{"compound": "the reaction MoCl5* + SiH3* → MoCl4* + SiH3Cl* on Si-terminated Mo3Si(110)", "method": "harmonic transition-state theory on r2SCAN+rVV10//rev-vdW-DF2", "remark": "the same calculation in rev-vdW-DF2 missed its lab check on barriers; close to its periodic image, so may depend on the cell's size", "log10 of the forward rate constant in s⁻¹ (200 °C, per site at unit coverages)": -0.9, "log10 of the forward rate constant in s⁻¹ (300 °C, per site at unit coverages)": 1.5, "log10 of the forward rate constant in s⁻¹ (400 °C, per site at unit coverages)": 3.1, "log10 of the backward rate constant in s⁻¹ (300 °C, per site at unit coverages)": -1.0}
{"compound": "the reaction BBB* → B2* + B* on Al/Ir-terminated IrAl(110)", "method": "harmonic transition-state theory on r2SCAN+rVV10//rev-vdW-DF2", "remark": "the same calculation in rev-vdW-DF2 missed its lab check on barriers", "log10 of the forward rate constant in s⁻¹ (200 °C)": 1.3, "log10 of the forward rate constant in s⁻¹ (300 °C)": 3.4, "log10 of the forward rate constant in s⁻¹ (400 °C)": 4.8, "log10 of the backward rate constant in s⁻¹ (300 °C, per site at unit coverages)": 4.7}
{"compound": "ALD surface step CH3CH2OH* + F* → CH3CH2O* + HF* on Ir(111) with 11.6 nm⁻² of preadsorbed F", "system": "surface cell area 1.03 nm²", "method": "harmonic transition-state theory on r2SCAN+rVV10//rev-vdW-DF2", "remark": "the same calculation in rev-vdW-DF2 missed its lab check on clean surfaces' barriers; only an estimate, as no saddle converged; may be too fast, as any rise to the separated fragments isn't counted", "log10 of the forward rate constant in s⁻¹ (200 °C, per site at unit coverages)": 10.6, "log10 of the forward rate constant in s⁻¹ (300 °C, per site at unit coverages)": 11.0, "log10 of the forward rate constant in s⁻¹ (400 °C, per site at unit coverages)": 11.4}
{"compound": "SiCl3OH(a) → SiCl3(a) + OH(a) at the Si-terminated MoSi2(112) surface, tetragonal polymorph", "method": "harmonic transition-state theory on optB88-vdW//rev-vdW-DF2", "remark": "the same calculation in rev-vdW-DF2 missed its lab check on barriers", "log10 of the forward rate constant in s⁻¹ (200 °C)": 3.5, "log10 of the forward rate constant in s⁻¹ (300 °C)": 4.9, "log10 of the forward rate constant in s⁻¹ (400 °C)": 5.9, "log10 of the backward rate constant in s⁻¹ (300 °C, per site at unit coverages)": -4.1, "log10 of the reaction probability per collision from the gas (300 °C)": -6.7}
{"compound": "dissociation step C2_ads → 2 C_ads on Co(0001)", "method": "harmonic transition-state theory on r2SCAN+rVV10//rev-vdW-DF2", "remark": "the same calculation in rev-vdW-DF2 missed its lab check on barriers; its magnetic state may differ from rev-vdW-DF2's", "log10 of the forward rate constant in s⁻¹ (200 °C)": -9.4, "log10 of the forward rate constant in s⁻¹ (300 °C)": -5.5, "log10 of the forward rate constant in s⁻¹ (400 °C)": -2.7, "log10 of the backward rate constant in s⁻¹ (300 °C, per site at unit coverages)": 5.9}
{"compound": "H-elimination step cyclo[CCHCHCHCH]* → cyclo[CCCHCHCH]* + H* on a RhAl(110) slab with Al/Rh termination", "method": "harmonic transition-state theory on RPBE//rev-vdW-DF2", "log10 of the forward rate constant in s⁻¹ (200 °C)": 9.2, "log10 of the forward rate constant in s⁻¹ (300 °C)": 10.0, "log10 of the forward rate constant in s⁻¹ (400 °C)": 10.5, "log10 of the backward rate constant in s⁻¹ (300 °C, per site at unit coverages)": 5.9}
{"compound": "SiHI3* → SiHI2* + I* on the Si-terminated NiSi2(111) surface", "method": "harmonic transition-state theory on r2SCAN+rVV10//rev-vdW-DF2", "remark": "the same calculation in rev-vdW-DF2 missed its lab check on barriers; the saddle is mainly another motion than the bond's breaking", "log10 of the forward rate constant in s⁻¹ (200 °C)": 8.9, "log10 of the forward rate constant in s⁻¹ (300 °C)": 9.6, "log10 of the forward rate constant in s⁻¹ (400 °C)": 10.1, "log10 of the backward rate constant in s⁻¹ (300 °C, per site at unit coverages)": -2.0, "log10 of the reaction probability per collision from the gas (300 °C)": -2.2}
{"compound": "the reaction AlH(CH3)2* → Al(CH3)2* + H* on Al/Ni-terminated NiAl(110) precovered with 12.8 Al per nm²", "system": "0.94 nm² cell", "method": "harmonic transition-state theory on optB88-vdW//rev-vdW-DF2", "remark": "the same calculation in rev-vdW-DF2 missed its lab check on clean surfaces' barriers; the surface itself rearranges", "log10 of the forward rate constant in s⁻¹ (200 °C)": 10.9, "log10 of the forward rate constant in s⁻¹ (300 °C)": 11.4, "log10 of the forward rate constant in s⁻¹ (400 °C)": 11.8, "log10 of the reaction probability per collision from the gas (300 °C)": 0.0}